Simulation summary

Ru9Ni [P-6m2] (-2.4% (0001) biaxial strain) was studied in GFN1-xTB (tight binding), where its V/N equals 13.5 Å3/atom. Within rev-vdW-DF2, Hf2SnS4Se2 [P3m1] is found to have a threshold energy for strong absorption (10 per micrometer) of 1.728 eV, a R at 589 nm of 40.26 %, a refractive index at 589 nm of 3.994, a 589 nm extinction coefficient of 1.341, a refractive index at 193 nm of 1.933 and a 193 nm extinction coefficient of 2.520. InBi [P4/mmm] (under an applied pressure of 4 GPa) was studied in PBEsol, where its density of states N(E) averaged over approximately EF ± 0.2 eV equals 0.554 states/eV per atom. Within PBEsol, Na3ClBr2 [P-3m1] is found to have a formation energy from the elements of -1.73 eV/atom. NaLiTa2O6 [R3] (R3-type order, 23% pairs of dissimilar atoms) was studied in HSE06, where its energy relative to the R3 ordering with 100% unlike pairs equals 199.9 meV per atom. La2CoIr3B4C2 [C222] was studied in TPSS, where its density of states N(E) averaged over approximately EF ± 0.4 eV equals 0.560 states/eV per atom. Within PBEsol, RuCo4Ag3 [Pmmm] is found to have a net magnetization of 1.01 Bohr magnetons per atom. Within HSE06+D3(BJ), C4H5N3Se [P-1] (in the C4H5N3S lattice) is found to have a theoretical direct band gap of 4.602 eV. Within GFN1-xTB (tight binding), Mo3S4Se2 [Cm] (remark: doubtful: it relaxed to a cell whose proportions differ from the given one's by over 8%) is found to have an electron effective mass of 0.89 m_e. Within SCAN, Cs2Pb2STe2 [C2/m] (remark: doubtful: it includes the strain energy of another functional's geometry) is found to have a formation energy from the elements of -0.81 eV/atom. Within PBEsol, Rb2PtC6N6 [P-31m] (on the lattice of K2PtC6N6) is found to have a stiffness matrix element C11 of 9.77 GPa, a stiffness matrix element C12 of 25.35 GPa, a stiffness matrix element C13 of 19.60 GPa, a stiffness matrix element C33 of 23.50 GPa and a stiffness matrix element C44 of 9.41 GPa. Within r2SCAN, GdTiO3 [P63/mmc] is found to have a density of states N(E) averaged over approximately EF ± 0.2 eV of 0.528 states/eV per atom, a spin polarization near the Fermi level of 42.77 % and a largest atomic spin magnetic moment of 6.738 μ_B.